{"formula": "Cd4S3Se", "sg": "C2/m", "case": "Cl substituting for S (site 2 of 2), 1 in 12", "xc": "DFT-PBEsol", "substitution energy [eV]": -0.85}
{"formula": "6H-BaFeO₃", "case": "iron-site cobalt (Co_Fe) (site 2 of 2), 1 out of 6", "xc": "optB88-vdW", "remark": "doubtful: it includes the strain energy of another functional's geometry", "substitution energy [eV]": 1.16}
{"formula": "Mg14MnBi", "sg": "P-6m2", "case": "Ca substituting for Mg (next to 2 Bi and 10 Mg), 1 in 42", "xc": "DFT-HSE06", "remark": "doubtful: it includes the strain energy of another functional's geometry", "substitution energy [eV]": -0.28}
{"formula": "Sc2C", "sg": "P-3m1", "case": "Ca substituting for Sc, 1 in 18", "xc": "vdW-DF2", "remark": "doubtful: it includes the strain energy of another functional's geometry", "substitution energy [eV]": 0.88}